First-principles data

We ran r2SCAN meta-GGA on Zn4TeS2Se in Pm (remark: doubtful: it includes the strain energy of another functional's geometry) and found that its Zn₄S₃Se–Zn₄Te₃Se mixing energy (Amm2 endmembers as reference) is 43.92 meV atom⁻¹.

When Zn4Te2SSe in Amm2 is calculated with r2SCAN meta-GGA (remark: doubtful: it includes the strain energy of another functional's geometry), the Zn₄S₃Se–Zn₄Te₃Se mixing energy (Amm2 endmembers as reference) is 32.40 meV atom⁻¹.